As1 Ga1 In1 Sb1 (R3m, No. 160), +2.4% biaxial strain in the (0001) plane by GGA-PBE -> lowest optical phonon at the zone centre (negative if imaginary) 40.99 cm⁻¹
C4 Hf6 Si1 V1 (P-6m2, No. 187) by r2SCAN meta-GGA -> density 11.26 g/cm³, mean distance to the nearest neighbour 2.366 Å, lattice constant a 3.264 Å, lattice constant c 19.15 Å, mean distance from the Hf site to its first shell of neighbours 2.290 Å
Y3AlO6 (Cm) by GGA-PBEsol -> volume 13.9 Å³ per atom
InAlN2 (indium aluminum nitride) (P3m1, No. 156), +1% biaxial strain in the (0001) plane by r2SCAN+D3(BJ) -> volume 13.0 Å³ per atom